Formula & Case & Functional & Remark & Result \\
\hline
the reaction Rh(acac)(CO)2* → Rh(CO)2* + acac* on Rh(111) precovered with 5.1 H per nm² & 1.57 nm² cell, acac: acetylacetonate & r2SCAN+rVV10//rev-vdW-DF2 & the same calculation in rev-vdW-DF2 missed its lab check on clean surfaces' barriers; DFT didn't follow the whole path; the slab's lower magnetic state isn't used & activation energy from the adsorbed reactant 1.02 eV; E$_{TS}$ relative to the gas-phase reactant -2.80 eV; E$_{TS}$(covered) − E$_{TS}$(clean), both relative to the gas phase 0.20 eV \\
CF$_{3}$CO* → CF$_{2}$CO* + F* on Ru(0001) & - & optB88-vdW//rev-vdW-DF2 & the same calculation in rev-vdW-DF2 missed its lab check & activation energy from the adsorbed reactant 0.72 eV \\
C$_{2}$H$_{5}$* → C$_{2}$H$_{4}$* + H* on W(110) & - & RPBE//rev-vdW-DF2 & - & activation energy from the adsorbed reactant 0.31 eV \\
the reaction C2* → 2 C* on Ni/Si-terminated NiSi(010) (axes b < a < c) & - & RPBE//rev-vdW-DF2 & the surface itself rearranges & activation energy from the adsorbed reactant 1.44 eV \\